First-principles data

[HSE06+BSE] monoclinic ordered Zn2Si0.5Ge0.5O4 (C2/m): reflectance at 589 nm = 10.49 %, refractive index at 589 nm = 1.958
[MS1] orthorhombic TiNiSi4 (F222) (remark: doubtful: it includes the strain energy of another functional's geometry): energy of formation = -0.04 eV/atom
[PET-MAD-S 1.6 (machine-learned potential)] YScAu2Pb2 (P3m1) (remark: without LO-TO splitting): top optical phonon = 183 cm-1
[vdW-DF3-opt1] hexagonal Ta2WPtSe8 (P-6m2) (remark: doubtful: it includes the strain energy of another functional's geometry): energy of formation = -0.52 eV/atom